First-principles data

Compound; Symmetry; Case; Method; Result; observed
Co2Ni3Si10; #166; under biaxial strain of -0.8% in the (0001) plane; DFT (PBEsol); "electronic density of states near the Fermi level (within about 0.4 eV) 0.211 states/eV per atom; E_strained − E_unstrained 1.814 meV/atom; avg. in-plane stress (+ = tension) -2.945 GPa"; -
NiVTe4; P21/m; +2.4% uniaxial strain along [010], other dimensions held; DFT (PBE); electronic density of states near the Fermi level (within about 0.4 eV) 0.579 states/eV per atom; -
As2Sr2CaCu2O8; I4/mmm; -; RPBE; electronic density of states near the Fermi level (within about 0.4 eV) 0.183 states/eV per atom; -
ordered SnSe1.25Te0.75; #156; at the lattice parameters of W4Se5Te3; DFT (PBE); electronic density of states near the Fermi level (within about 0.4 eV) 0.610 states/eV per atom; -
InCuO; #67; -; DFT-LDA; electronic density of states near the Fermi level (within about 0.4 eV) 0.174 states/eV per atom; -
TaNbW2Si8; #65; Cmmm ordered phase, 100% dissimilar pairs; DFT (PBEsol); "electronic density of states near the Fermi level (within about 0.4 eV) 0.253 states/eV per atom; energy relative to the Cmm2 ordering with 50% unlike pairs -0.597 meV/atom"; -
SbB2As3; #36; under an applied pressure of 16 GPa; RPBE; electronic density of states near the Fermi level (within about 0.4 eV) 0.175 states/eV per atom; -
Fe; #139; -; PBE+rVV10L; "electronic density of states near the Fermi level (within about 0.4 eV) 1.273 states/eV per atom; highest spin moment of any atom 1.544 μB"; Fe (γ (fcc), Fm-3m): ordered moment 0.7 μB (for Fe, approximate, metastable γ-Fe at low temperature)